DFT results

We ran ωB97M-V//ωB97X-D3(BJ) on the gas-phase dissociative electron attachment e⁻ + i-C3F7I → CF3CICF3⁻ + F (parent molecule: heptafluoro-2-iodopropane) (remark: not checked against measurements) and found that its thermochemical reaction threshold ΔE(0 K) is 1.58 eV.
We ran r2SCAN-D4//ωB97X-D3(BJ) on the gas-phase DEA channel FeI(CO) + e⁻ → FeI⁻ + CO (remark: not checked against measurements) and found that its thermochemical reaction threshold ΔE(0 K) is 0.40 eV.
We ran PBE0-D3(BJ)//ωB97X-D3(BJ) on the gas-phase dissociative ionization e⁻ + Ta(NtBu) → Ta + NtBu⁺ (rearranged) + 2 e⁻ (remark: not checked against measurements; an atom's spin-orbit lowering may be too small) and found that its thermochemical reaction threshold ΔE(0 K) is 11.61 eV.
We ran CCSD(T)//ωB97X-D3(BJ) on the gas-phase reaction e + MoH2F → MoH2⁺ + F + 2e with rearrangement of the fragment ion (remark: not checked against measurements) and found that its thermochemical reaction threshold ΔE(0 K) is 12.20 eV.
We ran B2GP-PLYP-D3(BJ)//ωB97X-D3(BJ) on the gas-phase ion-pair formation e⁻ + ZrCpF3 → ZrF3⁺ + Cp⁻ + e⁻ (remark: not checked against measurements) and found that its thermochemical reaction threshold ΔE(0 K) is 10.41 eV.
We ran CCSD(T)//ωB97X-D3(BJ) on the reaction SiOCl(g) + e⁻ → SiO⁻(g) + Cl(g) (remark: not checked against measurements) and found that its thermochemical reaction threshold ΔE(0 K) is 1.68 eV.
We ran ωB97M-V//ωB97X-D3(BJ) on the gas-phase dissociative ionization e⁻ + CoCl(NH2) → Co(NH2) + Cl⁺ + 2 e⁻ (remark: not checked against measurements; spin-contaminated) and found that its thermochemical reaction threshold ΔE(0 K) is 17.43 eV.
When the gas-phase dissociative electron attachment e⁻ + SiCpMe3 → SiMe3⁻ + Cp is calculated with ωB97M-V//ωB97X-D3(BJ) (remark: not checked against measurements), the thermochemical reaction threshold ΔE(0 K) is 2.38 eV.
When the gas-phase DEA reaction SiH2I2 + e⁻ → SiHI2 + H⁻ is calculated with r2SCAN-D4//ωB97X-D3(BJ) (remark: not checked against measurements), the thermochemical reaction threshold ΔE(0 K) is 2.79 eV.
We ran PBE0-D3(BJ)//ωB97X-D3(BJ) on the gas-phase dissociative ionization e⁻ + SnCl2Br2 → SnCl2Br⁺ + Br + 2 e⁻ (remark: not checked against measurements) and found that its thermochemical reaction threshold ΔE(0 K) is 11.49 eV.
When the process InCl2(OH)(g) + e⁻ → InCl(OH)(g) + Cl⁺(g) + 2e⁻ is calculated with r2SCAN-D4//ωB97X-D3(BJ) (remark: not checked against measurements), the thermochemical reaction threshold ΔE(0 K) is 16.66 eV.
We ran CCSD(T)//ωB97X-D3(BJ) on the gas-phase dissociative electron attachment e⁻ + Se(NH2)(OiPr) → Se(OiPr) + NH2⁻ (remark: not checked against measurements) and found that its thermochemical reaction threshold ΔE(0 K) is 1.84 eV.